According to r²SCAN+rVV10, amorphous Sb33Ge26As11Te30 (remark: a learned potential made the glass) has a density of 5.732 g/cm³, a Young's modulus of 31.368 GPa, a mean coordination of 3.070, a mean bond length of 2.723 Å and a formation energy of 0.080 eV/atom.
According to r²SCAN, Fe89Ta11 metallic glass (remark: a learned potential made the glass; some cells are partly ordered) has a density of 9.11 g/cm³.